formula & system & theory & remark & result \\
\hline
the aqueous cleavage of the Sn-O bond of Sn(OH)3-OSn(OH)3 (a cluster model of SnO2) by acid hydrolysis with H3O⁺ & 2 further explicit waters, etchant at 1 mol/L, hydrolysis & ωB97M-V/SMD//B3LYP-D4 & this method missed its lab check; in ωB97M-V/SMD it lies below a neighboring minimum, so is no barrier from that side; includes the metal's uptake of water; the metal may hold too few waters; forms with a further bridge, which can be much lower, were left out & transition-state Gibbs energy with respect to the separated reactants (Sn–O scission, 25 °C) -39.5 kJ/mol \\
scission of the In-O linkage in In(OH)2(H2O)-OSn(OH)3, a cluster model for an oxide containing In, Ga, Zn or Sn such as IGZO or ITO, by the OH⁻ anion in water & 3 further explicit waters, etchant at 1 mol/L, hydrolysis & r2SCAN-D4/SMD//B3LYP-D4 & this method missed its lab check; includes the metal's uptake of water; the metal may hold too few waters; forms with a further bridge, which can be much lower, were left out & Gibbs energy of the transition state relative to the separated reactants (In-O breaking and H transfer, 25 °C) -102.6 kJ/mol; free energy of the product complex with respect to the isolated reactants at 25 °C -111.7 kJ/mol \\